Computed values

Crystal; System; Method; Remark; Length of the shortest titanium–oxygen bond [Å]; Longest Ti-O bond distance [Å]; Length of the Ti-O bond to the adsorbed species [Å]
hydroxylated anatase TiO2(001), with 4.7 terminal OH per nm²; "surface Ti atom (bonded to 4 O, and to O of the adsorbate; 1.5 Å below the adsorbate-free surface's top heavy atom) beside the adsorbed product of the step OH* + AcOH → OAc* + H2O, coverage 0.78 per nm²"; r²SCAN+rVV10; "the real surface's full reconstruction is left out; the product may have lower forms"; 1.77; 2.01; 1.86